DFT results

Crystal, Symmetry, System, Functional, Remark, Result
cubic Hf2RePd, #225, (331) face, r2SCAN+rVV10, -, work function 4.11 eV
hexagonal PrPd2H2, #191, -, r²SCAN, -, density 8.61 g/cm³; energy above competing phases 71 meV/atom; states at Fermi level 0.29 per eV per atom
monoclinic SrPdP, #14, (110) face, r²SCAN, -, surface energy 0.79 J/m²
ZnSnF6, Pn-3, -, r²SCAN, -, energy of formation -2.68 eV per atom
"CN/3C-SiC(111) (Si face, ε = −3%)", -, -, VASP (PBE), counted from the hydrogen-terminated face, added surface stress -4.52 N/m
orthorhombic La2Ru2Pb, #65, -, r²SCAN, -, energy of formation -0.38 eV per atom
Pd grown at 0.003 ML/s on Pd(100) held at 370 K, -, -, VASP (PBE), -, terrace barrier 0.737 eV; descent barrier 0.901 eV; log10 of the islands per cm² 12.50; seed left bare at 1 ML 31.8 %; atoms swapped into the seed 0.0 %
H3CO–Si(O)–NH–Si–Cl dimer under +1% strain, -, -, PBE, -, strain and crowding energy 0.69 eV per dimer; ionisation energy 4.10 eV